Calculated properties

HSE predicts that Ga4SiS8 in F-43m has a theoretical electronic band gap of 1.35 eV.

DD-RSH-CAM with spin-orbit coupling gives Li₇CuGa₈Te₁₆ in P-4, No. 81 a theoretical electronic band gap of 2.36 eV.

HSE gives SrSiP2 in P41212 a theoretical electronic band gap of 1.67 eV.

HSE gives NaAlSiO₄ in I-4, No. 82 a theoretical electronic band gap of 6.79 eV.

r²SCAN gives RhCdSn in F-43m, No. 216 a theoretical electronic band gap of 0.00 eV.

r2SCAN+rVV10 predicts that Na₂Tb₃Mg₂Zr₂B₈ in P-3m1, No. 164 (remark: 4f levels left out) has a theoretical electronic band gap of 0.00 eV.

HSE gives LiPbZnTaO₆ in R3, No. 146 a theoretical electronic band gap of 3.46 eV.

GGA-PBEsol gives ScZr₅GeN₂Te in Pmmn, No. 59 a theoretical electronic band gap of 0.00 eV.

r²SCAN predicts that RbYTi₂O₆ in P4/mmm, No. 123 has a theoretical electronic band gap of 3.21 eV.

r²SCAN predicts that FeNi₁₁Al₄ in I4/mmm, No. 139 has a theoretical electronic band gap of 0.00 eV.

HSE predicts that ZrTiSe4 in P2/m has a theoretical electronic band gap of 0.42 eV.

r2SCANh predicts that LiLa₇Ta₇IO₃₂ in P1, No. 1 has a theoretical electronic band gap of 4.31 eV.